Computed values

r²SCAN, from the optical spectrum predicts that ThAl3 (P63/mmc) has a plasma frequency of the conduction electrons of 4.53 eV.
r²SCAN+rVV10, from the optical spectrum gives CaBi₂ (Cmcm, no. 63) a plasma frequency of the conduction electrons of 5.05 eV.
PBEsol, from the optical spectrum predicts that Mg2In (I41/amd) (wavelength: 300, thickness: 10) has a plasma frequency of the conduction electrons of 6.77 eV.
PBEsol, from the optical spectrum predicts that CaMgPb2 (Fm-3m) (wavelength: 555, thickness: 10) has a plasma frequency of the conduction electrons of 7.72 eV.
r²SCAN+rVV10, from the optical spectrum predicts that Zr₃N₂S (P6₃/mmc, no. 194) has a plasma frequency of the conduction electrons of 3.22 eV.
r²SCAN+rVV10, from the optical spectrum gives KNa₂Li₂Bi₄ (I4/mmm, no. 139) a plasma frequency of the conduction electrons of 6.85 eV.
r²SCAN+rVV10, from the optical spectrum predicts that HfZrSiI₂ (P3m1, no. 156) has a plasma frequency of the conduction electrons of 3.12 eV.
r²SCAN, from the optical spectrum gives Ta₄ReP₅ (I4/m, no. 87) a plasma frequency of the conduction electrons of 3.60 eV.
r²SCAN, from the optical spectrum gives LiZrCu₄ (F4̄3m, no. 216) a plasma frequency of the conduction electrons of 4.05 eV.
r²SCAN, from the optical spectrum predicts that Hf₅CN₄ (R3̄m, no. 166) has a plasma frequency of the conduction electrons of 7.56 eV.
r²SCAN, from the optical spectrum gives KHg2 (Imma) a plasma frequency of the conduction electrons of 4.23 eV.
r²SCAN, from the optical spectrum gives tantalum nitride (TaN) (P6̄2m, no. 189) a plasma frequency of the conduction electrons of 3.24 eV.
PBEsol, from the optical spectrum gives HfGa₅Al₂B₄ (P3̄m1, no. 164) (wavelength: 532, thickness: 10) a plasma frequency of the conduction electrons of 6.45 eV.
r²SCAN, from the optical spectrum predicts that ordered CaMg₀.₇₅Hg₀.₂₅ (Im3̄m, no. 229) has a plasma frequency of the conduction electrons of 5.27 eV.
r²SCAN, from the optical spectrum gives BaAgO₂ (P4₂/mmc, no. 131) a plasma frequency of the conduction electrons of 3.11 eV.
r²SCAN, from the optical spectrum gives NbNiTe₂ (Pmna, no. 53) a plasma frequency of the conduction electrons of 1.89 eV.
r²SCAN+rVV10, from the optical spectrum predicts that PdTa₂Se₆ (C2/m, no. 12) has a plasma frequency of the conduction electrons of 1.58 eV.
r²SCAN, from the optical spectrum gives MgHgIn (Pmma, no. 51) a plasma frequency of the conduction electrons of 7.31 eV.
r²SCAN, from the optical spectrum predicts that Li₂PtGa₂ (R3̄m, no. 166) has a plasma frequency of the conduction electrons of 7.10 eV.
r²SCAN, from the optical spectrum gives Zr₃P₂Te (R3̄m, no. 166) a plasma frequency of the conduction electrons of 3.58 eV.
r²SCAN+rVV10, from the optical spectrum predicts that ReCuAl (P4/nmm, no. 129) (wavelength: 633, thickness: 10) has a plasma frequency of the conduction electrons of 4.26 eV.
r²SCAN, from the optical spectrum gives Ca2CuZn (Amm2) a plasma frequency of the conduction electrons of 4.87 eV.
r²SCAN+rVV10, from the optical spectrum predicts that CsZr₂Te₆ (Immm, no. 71) has a plasma frequency of the conduction electrons of 3.97 eV.
r²SCAN, from the optical spectrum predicts that NaBa2Au3 (P-3m1) has a plasma frequency of the conduction electrons of 3.94 eV.
r²SCAN, from the optical spectrum predicts that Mg3NiPt2Sn3 (P-62m) has a plasma frequency of the conduction electrons of 5.32 eV.
r²SCAN, from the optical spectrum gives Na7Pd2As (C2/m) a plasma frequency of the conduction electrons of 3.24 eV.
r²SCAN, from the optical spectrum predicts that CsOs3O9 (P6/mmm) (wavelength: 633, thickness: 10) has a plasma frequency of the conduction electrons of 4.98 eV.
r²SCAN, from the optical spectrum gives LuCu (Pm-3m) a plasma frequency of the conduction electrons of 5.71 eV.
r²SCAN, from the optical spectrum gives Sr₃Ni₆Zn₂Ge (P3̄m1, no. 164) a plasma frequency of the conduction electrons of 4.25 eV.
r²SCAN+rVV10, from the optical spectrum gives NaZrSe₂ (R3̄m, no. 166) a plasma frequency of the conduction electrons of 3.73 eV.
r²SCAN+rVV10, from the optical spectrum predicts that BaOs2B2 (I4/mmm) has a plasma frequency of the conduction electrons of 3.39 eV.
r²SCAN, from the optical spectrum predicts that Zr₂PtGa₂ (P4/mbm, no. 127) has a plasma frequency of the conduction electrons of 2.33 eV.